Simulation summary

first intermediate formed when HF$_{2}$⁻ cleaves the Si-N bond of Si(NH$_{2}$)$_{2}$(OH)-NHSiH$_{3}$ (a silicon nitride model cluster) in water, 6 further explicit waters, etchant at 1 mol/L, associative path; at this point: adduct; B3LYP-D4/C-PCM; Si-N bond distance (bond to the leaving group) 1.736 Å; interatomic distance between Si and F in the new bond 1.727 Å; angle between the newly bound group and the leaving group at the reaction center 91 °
In-Ga-O in the amorphous phase (In:Ga at. ratio 2:1), O atom (neighbours Ga at 1.88 Å (which has 4 O), In at 2.27 Å (5 O), In at 2.28 Å (6 O), In at 2.30 Å (6 O)), sample 5, generated by quenching, no defect introduced, smeared by 1 eV, energy axis anchored to the peak position measured for ZnO; LAK with a full core hole on r2SCAN geometries (remark: such values missed their lab check; a learned potential made the glass); O K-edge absorption onset at a cross section of 0.25 Mb 532.18 eV; spectral centroid E$_{c}$ of the oxygen K-edge absorption in the range 528 to 548 eV 538.15 eV; O K-edge XAS peak position (1st of 2 peaks) 533.8 eV; energy of the 2nd of 2 maxima in the oxygen K-edge X-ray absorption spectrum 538.2 eV
RuOF$_{4}$ + BCl$_{3}$ → RuOClF$_{3}$ + BCl$_{2}$F (gas-phase ligand exchange); r2SCAN-D4//ωB97X-D3(BJ) (remark: not checked against measurements; part of the path wasn't followed, so the barrier may be higher); activation enthalpy ΔH‡ at 298 K for the singlet pathway from isolated reactants 17.4 kJ mol⁻¹
amorphous In-Ga-Zn-O (In:Ga:Zn = 1:4:1), Ga atom (neighbours O at 1.84, 1.84, 1.85 and 1.86 Å; nearest metal Zn at 3.02 Å; 2.39 Å from the defect) at interstitial H (charge +1; as a hydroxyl; nearest metals Ga at 2.4 Å, Zn at 2.5 Å, Ga at 3.1 Å, Ga at 3.2 Å and Ga at 3.3 Å); HSE06 on r2SCAN geometries (remark: such values missed their lab check; a learned potential made the glass; includes a lasting rearrangement of the glass); NQCC C_Q for Ga-71 10.8 MHz; asymmetry parameter of the nuclear quadrupole interaction 0.59
diffusion of the interstitial F along the Σ9 (221)[1-10] symmetric tilt grain boundary in CsCl-type RuAl; RPBE (remark: not checked against measurements); point-defect segregation energy from bulk RuAl (negative if exothermic) -2.50 eV
interstitial oxygen in amorphous InGaZnO$_{4}$ quenched at 3 K/ps, at a site where it rests at charge 0 as a peroxide ion, with O bonded to Ga at 2.01 Å, In at 2.19 Å, In at 2.30 Å, and O bonded to Zn at 1.96 Å, In at 2.42 Å; DD-PBE0 (remark: a learned potential made the glass; not checked against measurements, and a related check on crystals missed; a single hole may be bound too weakly; one site in one model); effective two-electron correlation energy (U_eff) -0.42 eV
P at the coincidence interface of Cu(111) with Ti-terminated TiN(111), one solute atom per 0.66 nm², matched at 4:3 surface cells, rotated by 30°, TiN strained by -2.4% and -2.4%; r2SCAN (remark: not checked against measurements; an idealized interface, with no sites tried inside the TiN); energy change on moving the solute from a substitutional site in bulk Cu to the most stable segregation site -0.92 eV
the gas-phase dissociative ionization e⁻ + W(CO)5(SMe2) → W(CO)4(SMe2)⁺ + CO + 2 e⁻; r2SCAN-D4//ωB97X-D3(BJ) (remark: not checked against measurements); thermochemical onset at 0 K 9.27 eV
gallium nitride, Mn–Li defect pair (Mn$_\text{Ga}$–Li$_\text{i}$), most stable geometry for each charge state; DD-r2SCAN (remark: the pair may not be bound; not checked against measurements); relaxation volume ΔV$_{rel}$ of the +2 charge state, Fermi energy at the valence band edge 5.4 Å³; relaxation volume (charge state +2, electron reservoir at the CBM) 17.5 Å³; dE_f/dε_∥ ((001) biaxial strain, tension positive, charge state +2, E$_{F}$ = E$_{VBM}$) -201 meV/%; strain sensitivity of the defect formation energy under [100] uniaxial tensile stress, signed minimum over orientations (q = +2, Fermi level at VBM) -84 meV/%; maximum strain derivative of the defect formation energy over orientations, uniaxial tension along [100], charge state +2, Fermi level at the VBM -36 meV/%
wurtzite AlN (P63mc), Li on Al's site next to S on N's site, charge +2, spin 3/2, about C3v symmetry, nucleus: Al with 3 N at 1.85 to 1.86 Å and 1 S at 2.27 Å, 3.21 Å from the atom with the most spin, mean of 3 alike; HSE06 (remark: the ground state is unsure; the isotropic part lacks core polarization); ²⁷Al principal hyperfine constant A$_{ii}$ (smallest in magnitude) -0.06 MHz; intermediate-magnitude principal value of the ²⁷Al hyperfine tensor 0.31 MHz; principal ²⁷Al hyperfine coupling of largest magnitude 1.82 MHz
4H-SiC (P63mc) with Cd on 6.25% of the C sites (3.0×10²¹ cm⁻³), periodic array of neutral dopants, site beside 4 Si (hexagonal), at the undoped r2SCAN lattice, site symmetry 3m, no spin-orbit coupling; TASK on r2SCAN geometries (remark: not checked against measurements; the structure may be peculiar to so small a cell; another form is close in energy, and other methods may prefer it); calculated mean energy of the third-lowest impurity band in the gap (above the valence band edge) 3.16 eV; calculated bottom of the third-lowest impurity band in the gap (above the valence band edge) 2.75 eV; calculated top of the third-lowest impurity band in the gap (above the valence band edge) 3.82 eV; filling of the third-lowest impurity band in the gap 0.0 %; share on Cd of the third-lowest impurity band in the gap 28 %; share on Cd's neighbors of the third-lowest impurity band in the gap 27 %
interstitial hydrogen in amorphous indium tungsten oxide (In:W = 5:1), E$_{F}$ at CBM, ½H$_{2}$ as reference state, 165-atom structure no. 2; DD-PBE0 (remark: a learned potential made the glass; the activation energy is too high, to judge by measurements on In-Ga-Zn oxides); combined formation (lowest) and long-range migration energy, E$_{f}$ + E$_{b}$, in the +1 charge state 0.99 eV
clean h-La$_{2}$O$_{3}$(0001) surface, surface O atom (bonded to 3 La, and to Si of the adsorbate; 0.4 Å above the adsorbate-free surface's top heavy atom) beside reacted SiMe3Cl (split into C3H9Si (on O) and Cl (on La)), surface concentration Γ = 0.83 nm⁻²; r2SCAN on r2SCAN+rVV10 geometries (remark: other products may be lower; a little less sure, as it converged slowly); atoms-in-molecules (AIM) charge on O with the core vacancy present and its charge counted -0.92 e
hydroxylated wz-ZnO(0001) with 5.6 bridging OH per nm², etch step *Zn + *OH + HF(g) + HF(g) → *Zn-F + HF(g) + H2O(g) (HF turning OH into H2O, with a second HF as the proton's relay), A$_{cell}$ = 1.08 nm²; r2SCAN+rVV10 (remark: the polar slab has an unscreened field; the saddle covers only a later part of the step; so low a frequency is only rough); TS imaginary frequency (lower bound) 48 cm⁻¹
HNMe2 adsorbed on fluorinated monoclinic ZrO2(001), with 7.5 bridging F per nm², 0.93 intact molecules per nm²; rev-vdW-DF2//r2SCAN+rVV10 (remark: not checked against measurements); energy of adsorption, negative when adsorption is favorable -1.51 eV
InSb (F-43m) with Sn on 6.25% of the In sites (9.0×10²⁰ cm⁻³), periodic array of neutral dopants, at the undoped r2SCAN+rVV10 lattice, no spin-orbit coupling; r2SCAN (remark: the same calculation in HSE06 missed its lab check; the mass is rough, as the band is strongly mixed; the sampled k-points may miss some valleys); electron optical effective mass 0.206 m_0; plasma energy E$_{p}$ without background dielectric screening 2.46 eV
p(2×2)-O on Ir(111) at a quarter monolayer in fcc hollows, band of the bend of IrH bonded to 9 Ir (the lower in wavenumber of 2 such; one mode per cell) at the reacting site after the step Pt(MeCp)Me3 → C9H15Pt* + H* (Pt(MeCp)Me3 dissociates at a C-H bond of the ring's methyl), 1.0 nm² per periodic cell; PBEsol (remark: such values missed their lab check in r2SCAN+rVV10; the product may have lower forms); ν̃_harm 446 cm⁻¹
rock salt GaN with Zn on 4.17% of the cation sites and Ge on 4.17% of the cation sites, stress-free, one quasi-random Ga44Zn2Ge2N48 cell; r2SCAN+rVV10 (remark: this method missed its lab check); relative energy with respect to the wurtzite phase 874.8 meV per formula unit
tantalum disilicide (P6$_{2}$22), P at a vacancy trap on the Si sublattice, P coordinated by 5 Ta and 7 Si, vacancy formation energy included, P from PH$_{3}$ releasing H$_{2}$, removed Si referenced to elemental Si; RPBE on rescaled r2SCAN geometries (remark: not checked against measurements); solution energy without ZPE correction 0.27 eV; solution energy including r2SCAN zero-point energy 0.09 eV
polar orthorhombic hafnium oxide (Pca2$_{1}$), F–Sr defect pair (F$_\text{O}$–Sr$_\text{Hf}$), charge 0, spin 1/2, on the O site with 3 Hf at a mean 2.10 Å, about C1 symmetry, nucleus: Hf with 7 O at 2.01 to 2.33 Å, 2.08 Å from the atom with the most spin; PBEsol on HSE06 geometries (remark: this charge is never the stable one; the electron may be partly the host's own); Voronoi spin population of the atom -0.007 electrons
the aqueous cleavage of the Ge-N bond of GeF3-NH2 (a cluster model of the oxidised surface of a nitride of Ge) by HF, 3 further explicit waters, etchant at 1 mol/L, an alternative to the lowest path found, associative path; DLPNO-CCSD(T)/CBS//B3LYP-D4 plus ωB97M-V/SMD solvation (remark: this method missed its lab check); effective activation Gibbs energy at 25 °C (maximum rise above the lowest preceding minimum, reactants included) 93.4 kJ mol⁻¹
zinc blende boron nitride, Si interstitial, lowest-energy state along the hop path; PBEsol (remark: not checked against measurements); lowest principal value of the force dipole tensor at defect charge q = 0 (positive when it dilates the crystal) 25.8 eV; middle principal value of the elastic dipole tensor P$_{ij}$ at q = 0 (positive = expands the crystal) 37.9 eV; P$_{1}$ in the 0 charge state (elastic dipole principal values ordered P$_{1}$ ≥ P$_{2}$ ≥ P$_{3}$, positive for dilatation of the crystal) 64.4 eV
an adatom of N on free-standing monolayer 1T-PtS2; r2SCAN+rVV10 with spin–orbit coupling (remark: the same atoms are lower as another defect; such values missed their lab check); (+/0) donor level above the valence band -0.10 eV; donor ionization energy (+/0) 2.11 eV; ε(+1/0) vs. vacuum -6.70 eV; acceptor ionization energy (0/-) 1.14 eV; (0/-) acceptor level below the conduction band 0.87 eV; ε(0/-1) vs. vacuum -5.46 eV
hafnon (hafnium silicate), Si–Si defect pair (Si$_\text{Hf}$–Si$_\text{Hf}$), charge +2, spin 1, about C1 symmetry, nucleus: Si with 4 O at 1.60 to 1.70 Å, 1.7 Å from the atom with the most spin; DD-PBE0 on HSE06 geometries (remark: the isotropic part lacks core polarization); isotropic hyperfine constant a(²⁹Si) 16.5 MHz; A$_{dip}$(²⁹Si) (A∥ = A$_{iso}$ + 2A_dip) -0.46 MHz